DFT (PBEsol) run on LiBO2 (space group P21/c) finished: conduction-band effective mass = 0.63 m0
DFT (PBE) run on Cd2SeTe2Zn (space group P3m1, #156) finished: conduction-band effective mass = 0.06 m0
DFT (PBEsol) run on AlLaO6SnTi (space group F-43m, #216) finished: conduction-band effective mass = 1.36 m0
revPBE run on hexagonal BN, [11-20] axis strained uniaxially by -0.8% (remark: doubtful: the cell may not be fully relaxed) finished: conduction-band effective mass = 0.52 m0